Within rev-vdW-DF2//r²SCAN+rVV10, the etch step (*O)2(*S)SiF + HF(g) + NH3(g) → (*O)(*S)SiF2 + *OH + NH3(g) (HF breaking the Si-O back bond, with NH3 as the proton's relay; S in place of one of the site's O neighbours) on α-cristobalite SiO2(101) with 4.9 single silanols per nm² (1.63 nm² cell) (remark: not checked against measurements; a better way to the gas may need less; the product is barely a minimum) is found to have a product desorption energy of 0.50 eV.